First-principles data

| formula | symmetry | system | theory | remark | result |
|---|---|---|---|---|---|
| As₃BGa₂ | I4̄m2 | -1.5% biaxial strain in the (001) plane | GLLB-SC | - | calculated smallest direct gap 1.045 eV |
| γ''-NbNi₃ | - | +1% uniaxial strain along [110], other dimensions held | PBEsol | without LO-TO splitting | maximum zone-center phonon frequency (no LO-TO splitting) 245 cm-1 |
| Cl₆CsSb | R3̄ | +2.4% biaxial strain in the (0001) plane | PET-OMat-S (machine-learned potential) | - | strain energy 0.697 meV per atom; mean in-plane stress (negative in compression) 0.142 GPa |
| AlB2-type BaGa₂ | - | - | HSE06 | without LO-TO splitting | maximum zone-center phonon frequency (no LO-TO splitting) 187 cm-1 |
| AgIn₃La₂ | P3m1 | - | HISS+SOC | - | density of states N(E) averaged over approximately EF ± 0.2 eV 0.131 states/eV per atom |
| K₂Se₃Sn | P1̄ | -1.5% biaxial strain in the (001) plane, other dimensions held | r²SCAN | - | mean distance to the closest neighbouring atom 2.776 Å; shortest Se nearest-neighbour distance 2.471 Å; longest center-to-vertex distance in the Se coordination polyhedron 2.619 Å |
| DyPtSi₃ | I4mm | - | LDA+U | - | total magnetic moment per atom 0.9 μ_B/atom |
| AsPtY | P6₃mc | - | HSE06 | - | formation enthalpy -1.5 eV/atom |
| AuLa₃S₆ | P1̄ | - | PBE0 | - | calculated Eg 2.4 eV |
| AlBa₂ClO₃ | P4/nmm | - | PBEsol | - | mean atomic volume 17 Å3/atom |
| Ti4ZnInN2 | P-6m2 | -3% uniaxial strain along [1-100], other dimensions held | rMS-RPBEl | - | calculated Eg 0.0 eV |
| Au₄BaO₄Sr | I4̄m2 | - | r²SCAN | - | average electron effective mass 0.20 m_e |
| Ag₂CuRh | P4mm | - | PBEsol | - | formation enthalpy 0.1 eV/atom |
| AlCoIrZr | F4̄3m | - | LDA | doubtful: the smearing may have much effect on the result | total magnetic moment per atom 0.1 μ_B/atom |
| CdZrZnSn | Pmmm | - | r²SCAN | - | mean atomic volume 20 Å3/atom |
| HfZr2CN2 | Imm2 | - | HSE06 | - | formation enthalpy -1.6 eV/atom |
| Y3Ir2Cu | P4/mmm | - | PBEsol | - | phonon-induced electrical resistivity parallel to the basal plane at 300 K 13.95 uOhm cm; phonon-limited electrical resistivity ρc at 300 K 20.10 uOhm cm; electronic MFP λe (T = 300 K) 9.830 nm |
| CrMoW₂ | Fm3̄m | - | PET-OMAD-S (machine-learned potential) | without LO-TO splitting | maximum zone-center phonon frequency (no LO-TO splitting) 259 cm-1 |
| AsGa₃N₃Sc | P3m1 | - | SevenNet-l3i5 (machine-learned potential) | - | Voigt–Reuss–Hill shear modulus 30.10 GPa; polycrystalline Young's modulus (Hill) 82.21 GPa; second-order elastic constant C11 133.5 GPa; second-order elastic constant C12 61.36 GPa; second-order elastic constant C13 96.57 GPa; second-order elastic constant C33 182.6 GPa |
| Nb4AsP3 | Pmm2 | -1.5% biaxial strain in the (001) plane | r²SCAN | - | longest center-to-vertex distance in the P coordination polyhedron 2.537 Å; strain component in the direction normal to (001) 1.445 % |
| Sn3Si7 | I-4m2 | on the lattice of Ge3Si7 | LDA | - | calculated Eg 0.0 eV |
| AlGa₂InSb₄ | R3m | - | SevenNet-0 (machine-learned potential) | - | second-order elastic constant C44 13.91 GPa; Hill-averaged Poisson ratio 0.343; empirically predicted hardness HV 2.188 GPa; aggregate compressional wave velocity VP 3.468 km/s; S-wave velocity of the polycrystalline material 1.696 km/s; θD^el 179.3 K |
| Ta4WCr | P4/mmm | - | r²SCAN | - | mean atomic volume 17 Å3/atom |
| AlBeGaTe₄ | I4̄ | +1.6% biaxial strain in the (001) plane | PET-MAD-S 1.6+D3(BJ) (machine-learned potential) | - | mean atomic volume 29 Å3/atom |